DFT results

crystal  space group  system  theory  result
(01-1)-oriented BaSi7P10 surface  P1, #1  P termination above Si, from the bulk band edges  HSE06  IP 6.02 eV
(10-11)-oriented RbCeTe2 surface  R-3m, #166  half a layer of Rb termination above Te  r2SCAN+rVV10  sphere-integrated magnetic moment of the topmost cerium atoms 1.04 μB
baddeleyite-type HfO2  -  Zr_{Hf}-Zr_{Hf}  PBE0  binding energy of the complex (isolated defects minus complex) for (Zr_{Hf}-Zr_{Hf})^0 formed from Zr_{Hf}^0 + Zr_{Hf}^0 0.00 eV; binding energy of the complex (isolated defects minus complex) for (Zr_{Hf}-Zr_{Hf})^-1 formed from Zr_{Hf}^-1 + Zr_{Hf}^0 0.11 eV
(100)-oriented La3Si2 surface  P4/mbm, #127  La termination above Si  r2SCAN  tensile surface stress τ averaged over in-plane directions 0.3 N/m